Computed values

rearrangement of a ring-shaped C5 cluster adsorbed on Ru(0001) into adsorbed CCCCC, ring-C5: a ring of bare carbon atoms by r²SCAN+rVV10//rev-vdW-DF2 (remark: the same calculation in rev-vdW-DF2 missed its lab check) → activation energy from the adsorbed reactant 0.35 eV
*CH2CHCCH2 → *CH2CHCCH + *H over Mo(110) by rev-vdW-DF2 (remark: this method missed its lab check) → activation energy from the adsorbed reactant 0.28 eV
the reaction Al(hfac)* → Al* + hfac* on Rh(111), hfac: hexafluoroacetylacetonate by r²SCAN+rVV10//rev-vdW-DF2 (remark: the same calculation in rev-vdW-DF2 missed its lab check; the slab's lower magnetic state isn't used) → activation energy from the adsorbed reactant 1.60 eV
fragmentation of Ir(111)-bound SiH2OC(CF3)(CHC(CF3)(O)) into SiH2 and hexafluoroacetylacetonate (hfac) adsorbates, hfac: hexafluoroacetylacetonate by RPBE//rev-vdW-DF2 (remark: a pose with a barely broken bond is lower; further bonds break past the saddle) → activation energy from the adsorbed reactant 0.53 eV